Simulation summary

At the r2SCAN+rVV10 level, C17H13ClN4O in P-1 shows a density-of-states mass of conduction electrons of 7.5 m_0, an electron effective density of states (Nc) at 300 K of 5.1e+20 per cm³, an energy separation to the next conduction band of 0.15 eV, an effective mass of holes of 6.0 m_0, a m*_DOS,h of 5.8 m_0 and a valence-band effective DOS at 300 K of 3.5e+20 per cm³.
At the r2SCAN level, BaCu3Se3 in Pm-3n, no. 223 shows a L* value of 53, a redness (a*) of -4, a CIELAB b* of -16 and a CIELAB chroma C* of 17.
At the r2SCAN level, Ti6Ir5Zn in C2/m shows a mean atomic volume of 15 Å³ per atom.
At the r2SCAN level, SrMg3Zn in P21/m shows an interband ε2 at 3 eV of 5.9 and an interband ε2 at 5 eV of 1.5.
At the r2SCAN+rVV10 level, Rb2CaCuCl5 in Cmc2_1, no. 36 shows a formation enthalpy of -2.1 eV/atom.
According to r2SCAN, EuCuTeO6 in P-31c has a convex hull distance ΔE_hull of 0.0 meV atom⁻¹, a crystal binding energy relative to isolated atoms of 4.43 eV/atom, a density ρ of 6.43 g/cc and a formation energy with SOC of -1.608 eV/atom.
According to r2SCAN, LaMnRuAs2 in I-4m2, no. 119 has a 5d-projected electron count per La site in the occupied bands of 2.2, a 4f-projected electron count per La site in the occupied bands of 0.2, an occupied La 4f band centre relative to EF of -2.00 eV, a 3d-projected electron count per Mn site in the occupied bands of 5.6, an occupied Mn 3d band centre relative to EF of -3.16 eV and a 4d-projected electron count per Ru site in the occupied bands of 7.4.
At the r2SCAN+rVV10 level, HeAs2O3 in Fd-3m, no. 227 shows an As–O nearest-neighbor distance of 1.80 Å and a He–O nearest-neighbor distance of 3.00 Å.
According to r2SCAN, Mg5Pt2Ga5 in C2/m, no. 12 has a ρλ product along the least favorable axis of 19.4 ×10⁻¹⁶ Ω m².
At the r2SCAN level, LaYIn2 in Pmmm, no. 47 shows a 5d-projected local density of states at the Fermi level per eV per lanthanum atom of 0.66, a 4f-projected local density of states at the Fermi level per eV per lanthanum atom of 0.10, a 4d-projected local density of states at the Fermi level per eV per yttrium atom of 0.72, a 5s-projected local density of states at the Fermi level per eV per indium atom of 0.043 and a 5p-projected local density of states at the Fermi level per eV per indium atom of 0.26.
According to r2SCAN, Y2Au4Zn5 in Fmmm, no. 69 has an avg. Bader charge (Y) of 1.79 e, an avg. Bader charge (Au) of -1.05 e and an avg. Bader charge (Zn) of 0.12 e.
At the r2SCAN level, TiCuAuZn in F-43m shows a mean atomic volume of 15 Å³ per atom.
At the r2SCAN level, Fr2TcF7 in C2/c, no. 15 shows a density-of-states mass of conduction electrons of 25 m_0, an electron effective density of states (Nc) at 300 K of 3.1e+21 per cm³, an energy offset of the next same-spin conduction band of 0.05 eV, a m*_DOS,h of 26 m_0, a valence-band effective DOS at 300 K of 3.2e+21 per cm³ and a splitting between the top valence band and the next same-spin band of 0.07 eV.
According to r2SCAN, BaNi2Cu3 in Cmcm has a hyperbolic bandwidth of 0.00 eV and an average interband contribution to Im(ε) in the 800–2500 nm range of 37.
According to r2SCAN+rVV10, C16H12BrFO2S in P-1 has a convex hull distance ΔE_hull of 252 meV atom⁻¹, a crystal binding energy relative to isolated atoms of 5.06 eV/atom and a density ρ of 1.73 g/cc.
At the r2SCAN level, the Mössbauer hyperfine parameters of 121Sb in BaAl4Sb2O12 in I4/m, no. 87 shows a Sb isomer shift relative to InSb of 8.24 mm/s, a Sb quadrupole coupling constant of -1.94 mm/s, an EFG Vzz (Sb) of 4.42 ×10²¹ V/m² and an EFG asymmetry parameter η at the Sb site of 0.62.
According to r2SCAN, CoRh2Pd in R3m, no. 160 has a max. atomic-sphere spin moment ms of 2.23 Bohr magnetons.
At the r2SCAN+U level, YMnCrO6 in P-31c, no. 163 shows an average Bader volume per Y atom of 12.7 Å^3, an average Bader volume per Mn atom of 6.4 Å^3, an average Bader volume per Cr atom of 6.2 Å^3 and an average Bader volume per O atom of 12.6 Å^3.
At the r2SCAN level, La2Ni2Cu in P4/mbm shows a 5d-projected electron count per La site in the occupied bands of 2.5, an occupied La 5d band centre relative to EF of -2.21 eV, a 4f-projected electron count per La site in the occupied bands of 0.2, an occupied La 4f band centre relative to EF of -1.61 eV, a 3d-projected electron count per Ni site in the occupied bands of 8.9 and an occupied Ni 3d band centre relative to EF of -1.78 eV.
At the r2SCAN+rVV10 shifted to the HSE06 gap level, C20H12B2Br2 in P2_1/c, no. 14 shows a zero-frequency electronic refractive index of 2.11, an electronic contribution to the dielectric constant of 4.44, a 589 nm refractive index of 2.37, a Δn (long-wavelength limit) of 0.619, a double refraction for 589 nm light of 0.936 and an Abbe number (νd) of 3.2.
According to r2SCAN+U, CuTcO4Br in C2/m, no. 12 has a Tc quadrupolar coupling magnitude of 10.2 MHz, a highest Tc NQR frequency of 1.65 MHz, an EFG Vzz (Br) of 69.3 ×10²¹ V/m², an EFG asymmetry parameter η at the Br site of 0.34, a Br quadrupolar coupling magnitude of 517 MHz and a highest Br NQR frequency of 263 MHz.
At the r2SCAN+rVV10 shifted to the HSE06 gap level, tolbachite (copper(II) chloride) shows a 589 nm refractive index for polarization 30° off the c-axis of 1.77, a refractive index at 589 nm in a direction 59° from the a axis of 2.16 and a refractive index along the b axis at 589 nm of 2.59.
At the r2SCAN level, BaPd6In4 in P-6m2, no. 187 shows a formation enthalpy of -0.6 eV/atom.
At the r2SCAN+rVV10 level, KNI in P21/c shows a convex hull distance ΔE_hull of 44 meV atom⁻¹, a crystal binding energy relative to isolated atoms of 3.49 eV/atom, a density ρ of 2.51 g/cc and a formation energy with SOC of -1.091 eV/atom.